Calculated properties

Q: What does DFT (PBEsol) give for a neutral Sc vacancy (site 1 of 6) in MgSc3N (space group P1) (30-atom cell)?
A: The density of electronic states g(E) within roughly 0.4 eV on either side of the Fermi level is 0.996 states/eV per atom.

Q: What does MGGAC give for an As(Sn) center in Fe2O6SnTl (space group R3) (1 in 4) (remark: doubtful: the cells may differ in a second way, such as a distortion that only some of them made, so their differences needn't come from the stated change)?
A: The density of electronic states g(E) within roughly 0.4 eV on either side of the Fermi level is 0.314 states/eV per atom, the spin polarization near the Fermi level is -30.97 % and the M_tot per cell is 1.008 μ_B.

Task: estimate the M11-L result for a neutral B(i) center in Al6CuTi (space group P4/mmm) (32-atom cell).
Answer: density of electronic states g(E) within roughly 0.4 eV on either side of the Fermi level 0.484 states/eV per atom

Task: estimate the DFT (PBEsol) result for ordered Hf0.5Ti0.5Ag5 (space group I4/mmm).
Answer: density of electronic states g(E) within roughly 0.4 eV on either side of the Fermi level 0.557 states/eV per atom, arithmetic mean of the Voigt and Reuss shear moduli 35.05 GPa, Young's modulus (Voigt–Reuss–Hill average) 95.85 GPa, max. Γ phonon freq. (computed cell) 240.1 cm⁻¹, enthalpy of mixing ΔH_mix from the P4/mmm end members HfAg5 and TiAg5 -2.763 meV atom⁻¹ and Hill-averaged Poisson ratio 0.367